Crystal & Space group & Method & Bulk elastic modulus [GPa] & lab value \\
\hline
K$_{3}$Ta$_{3}$O$_{6}$(BO$_{3}$)$_{2}$ & P-62m, hexagonal & r²SCAN & 166 & - \\
MgNiSiO4 & Pnma & r²SCAN+U+rVV10 & 153 & - \\
Ca$_{12}$Fe$_{8}$Zr$_{7}$SnSi$_{4}$O$_{48}$ & P-1, triclinic & r²SCAN+U & 128 & - \\
La$_{6}$UO$_{12}$ (lanthanum uranium oxide) & R-3, rhombohedral & r²SCAN & 127 & - \\
Sr$_{8}$CdMn$_{3}$Ge$_{8}$O$_{4}$S$_{24}$ & I-4, tetragonal & r²SCAN & 46 & - \\
BaNi2(AsO4)2 & R-3 & r²SCAN+U & 70 & - \\
Ba11Bi10 & Immm & r²SCAN+rVV10 & 30 & - \\
Hg$_{3}$BeS$_{4}$ (mercury beryllium sulfide) & I-42m, tetragonal & r²SCAN+rVV10 & 70 & - \\
TlSmF$_{4}$ (thallium samarium fluoride) & Pnma, orthorhombic & r²SCAN & 62 & - \\
ThOs$_{4}$B$_{4}$ (thorium osmium boride) & P4$_{2}$/n, tetragonal & r²SCAN+rVV10 & 293 & - \\
intermetallic LaAu$_{6}$Ga$_{4}$ & P-6m2, hexagonal & r²SCAN & 114 & - \\
LiScSi$_{2}$O$_{6}$ & C2/c, monoclinic & r²SCAN & 112 & bulk modulus = 111 GPa (clinopyroxene HT-C2/c) \\
Ba2ZnF6 & I4/mmm & r²SCAN & 67 & - \\
LaMgSb$_{2}$ (lanthanum magnesium antimonide) & P4/nmm, tetragonal & r²SCAN & 52 & - \\
Ti$_{2}$AlC MAX phase & - & r²SCAN & 147 & bulk modulus = 144 GPa (MAX phase) \\
intermetallic TiNb$_{3}$ & P4/mmm, tetragonal & r²SCAN & 150 & - \\
Mn$_{2}$NbS$_{6}$ (manganese niobium sulfide) & C2/m, monoclinic & r²SCAN+rVV10 & 40 & - \\
Rh$_{5}$Te$_{8}$ (rhodium telluride) & P-3m1, trigonal & r²SCAN+rVV10 & 77 & - \\
β-Zr$_{2}$O(PO$_{4}$)$_{2}$ & - & r²SCAN+rVV10 & 163 & - \\
intermetallic YZr$_{2}$Ga & Cmcm, orthorhombic & r²SCAN & 74 & - \\
Pd$_{13}$Si$_{2}$ (palladium silicide) & P-1, triclinic & r²SCAN & 162 & - \\
intermetallic KAg & R-3m, rhombohedral & r²SCAN+rVV10 & 9 & - \\
GdO & Fm-3m & r²SCAN & 152 & - \\
Ti$_{5}$Nb$_{2}$O$_{14}$ (titanium niobium oxide) & Cmmm, orthorhombic & r²SCAN & 228 & - \\
Lu2MgTe4 & Fd-3m & r²SCAN+rVV10 & 47 & - \\
TlBa$_{3}$I$_{7}$ (thallium barium iodide) & Cmcm, orthorhombic & r²SCAN+rVV10 & 19 & - \\
Cu4Au3Al & Immm & r²SCAN & 156 & - \\
Ca$_{3}$GeN$_{3}$ & R-3, rhombohedral & r²SCAN & 82 & - \\
Mg$_{2}$MoO$_{5}$ (magnesium molybdenum oxide) & C2/m, monoclinic & r²SCAN & 54 & - \\
V2RuN & P63/mmc & r²SCAN & 289 & - \\
Sc3AsS & Pnma & r²SCAN & 88 & - \\
intermetallic ZrBi & P6$_{3}$/mmc, hexagonal & r²SCAN & 87 & - \\